Q: What does r2SCAN+rVV10 give for the removal of one surface atom as GaBr3(g) on GaN(0001), with NH2 on three in four of the top Ga atoms and NH3 on the rest, after replacing 8.6 NH2 per nm² by Br (1.05 nm² cell) (remark: not checked against measurements; a rebuilt layer, which a real surface needn't reach; an upper bound; the polar slab has an unscreened field)?
A: The E_rem, lowest value among the sites found, any ligands sourced from the surface is 2.13 eV.

Q: What does RPBE//r2SCAN+rVV10 give for the removal of one surface atom as TiCl4(g) on Cl-substituted TiO₂-terminated tetragonal SrTiO₃(001), initially bare, with 2.5 O per nm² each swapped for 2 Cl (surface area of 1.21 nm² per cell) (remark: not checked against measurements; an upper bound)?
A: The E_rem, lowest value among the sites found, any ligands sourced from the surface is 2.42 eV.

Q: What does HSE06//r2SCAN+rVV10 give for the removal of one surface atom as GeH4(g) on asymmetric-dimer Si₀.₅Ge₀.₅(100)-p(2×2) dosed from the pristine state to 3.3 adsorbed H per nm² (surface area of 1.23 nm² per cell) (remark: not checked against measurements; an upper bound; one random arrangement of the alloy)?
A: The E_rem, lowest value among the sites found, any ligands sourced from the surface is 5.02 eV.

Task: estimate the r2SCAN+rVV10 result for the removal of one surface atom as AgO(g) on initially bare Ag(100), after adsorbing 18.1 O per nm² (1.33 nm² cell) (remark: not checked against measurements; a rebuilt layer, which a real surface needn't reach; an upper bound; the slab may be too thin).
Answer: E_rem, lowest value among the sites found, any ligands sourced from the surface 4.62 eV

Task: estimate the RPBE//r2SCAN+rVV10 result for the removal of one surface atom as SiF4(g) on 4H-SiC(000-1), with one H on each top C atom, after replacing 9.2 H per nm² by F (0.98 nm² cell) (remark: not checked against measurements; a rebuilt layer, which a real surface needn't reach; an upper bound; its electronic state is in doubt; on the hexagonally stacked one of this polytype's two terraces; this coverage is unstable against its neighbours, or a lower structure was missed).
Answer: E_rem, lowest value among the sites found, any ligands sourced from the surface 7.30 eV

Task: estimate the HSE06//r2SCAN+rVV10 result for the removal of one surface atom as GeH4(g) on Ge(111), with one H on each top Ge atom, after adsorbing 9.6 H per nm² (1.25 nm² cell) (remark: not checked against measurements; a rebuilt layer, which a real surface needn't reach; an upper bound).
Answer: E_rem, lowest value among the sites found, any ligands sourced from the surface 1.16 eV

Task: estimate the r2SCAN+rVV10 result for the removal of one surface atom as SiBr2(g) on initially clean Si(111)-(2×2) adatom–rest-atom surface after adsorption of 2.6 Br atoms per nm² (surface area of 1.53 nm² per cell) (remark: not checked against measurements; an upper bound).
Answer: E_rem, lowest value among the sites found, any ligands sourced from the surface 4.23 eV

Task: estimate the rev-vdW-DF2//r2SCAN+rVV10 result for the removal of one surface atom as Pd(g) on clean Pd(100) surface after uptake of 13.2 Cl atoms/nm² (surface area of 1.21 nm² per cell) (remark: not checked against measurements; a rebuilt layer, which a real surface needn't reach; an upper bound; its electronic state is in doubt; r2SCAN+rVV10's magnetism here may be an artefact).
Answer: E_rem, lowest value among the sites found, any ligands sourced from the surface 4.11 eV

Task: estimate the HSE06//r2SCAN+rVV10 result for the removal of one surface atom as CH2(g) on diamond(111), with one H on each top C atom, after adsorbing 4.6 H per nm² (surface area of 0.88 nm² per cell) (remark: not checked against measurements; a rebuilt layer, which a real surface needn't reach; an upper bound).
Answer: E_rem, lowest value among the sites found, any ligands sourced from the surface 5.95 eV

Q: What does RPBE//r2SCAN+rVV10 give for the removal of one surface atom as ZrF4(g) on fluorinated ZrO₂(-111) (monoclinic, rearranged, with F) following O → 2 F substitution at 3.0 sites/nm² (surface area of 1.33 nm² per cell) (remark: not checked against measurements; a rebuilt layer, which a real surface needn't reach; an upper bound)?
A: The E_rem, lowest value among the sites found, any ligands sourced from the surface is 0.43 eV.

Q: What does rev-vdW-DF2//r2SCAN+rVV10 give for the removal of one surface atom as H2O(g) on rearranged configuration of F-bearing a-Al₂O₃ after HF adsorption at 5.4 molecules/nm² (surface area of 1.11 nm² per cell) (remark: not checked against measurements; a rebuilt layer, which a real surface needn't reach; an upper bound; one patch of a glass that a learned potential made)?
A: The E_rem, lowest value among the sites found, any ligands sourced from the surface is 1.13 eV.

Task: estimate the rev-vdW-DF2//r2SCAN+rVV10 result for the removal of one surface atom as Rh(g) on initially bare Rh(100), after adsorbing 7.0 H per nm² (1.15 nm² cell) (remark: not checked against measurements; an upper bound).
Answer: E_rem, lowest value among the sites found, any ligands sourced from the surface 6.88 eV

Q: What does rev-vdW-DF2//r2SCAN+rVV10 give for the removal of one surface atom as AuO(g) on clean Au(111) surface after uptake of 6.9 O atoms/nm² (surface area of 0.87 nm² per cell) (remark: not checked against measurements; a rebuilt layer, which a real surface needn't reach; an upper bound)?
A: The E_rem, lowest value among the sites found, any ligands sourced from the surface is 4.27 eV.

Task: estimate the r2SCAN+rVV10 result for the removal of one surface atom as HfCl4(g) on HCl/a-HfO₂ (coverage 7.5 nm⁻², clean starting surface) (surface area of 1.20 nm² per cell) (remark: not checked against measurements; a rebuilt layer, which a real surface needn't reach; an upper bound; one patch of a glass that a learned potential made).
Answer: E_rem, lowest value among the sites found, any ligands sourced from the surface 2.03 eV

Q: What does r2SCAN+rVV10 give for the removal of one surface atom as IrBr(g) on clean Ir(100) surface after uptake of 13.6 Br atoms/nm² (surface area of 1.18 nm² per cell) (remark: not checked against measurements; a rebuilt layer, which a real surface needn't reach; an upper bound)?
A: The E_rem, lowest value among the sites found, any ligands sourced from the surface is 5.92 eV.

Task: estimate the r2SCAN+rVV10 result for the removal of one surface atom as TaO2(g) on originally bare cubic-phase TaN(100) in which 2.6 N per nm² were replaced by 2 O apiece (surface area of 0.77 nm² per cell) (remark: not checked against measurements; a rebuilt layer, which a real surface needn't reach; an upper bound; r2SCAN+rVV10's magnetism here may be an artefact; the starting surface has a lower form).
Answer: E_rem, lowest value among the sites found, any ligands sourced from the surface 9.57 eV

Q: What does RPBE//r2SCAN+rVV10 give for the removal of one surface atom as Mo(g) on clean Mo(211) surface after uptake of 2.1 S atoms/nm² (surface area of 0.97 nm² per cell) (remark: not checked against measurements; an upper bound; r2SCAN+rVV10's magnetism here may be an artefact)?
A: The E_rem, lowest value among the sites found, any ligands sourced from the surface is 6.27 eV.

Task: estimate the r2SCAN+rVV10 result for the removal of one surface atom as SiF4(g) on rearranged form of bare C54-TiSi2(001), after adsorbing 30.6 F per nm² (1.57 nm² cell) (remark: not checked against measurements; a rebuilt layer, which a real surface needn't reach; an upper bound).
Answer: E_rem, lowest value among the sites found, any ligands sourced from the surface 0.60 eV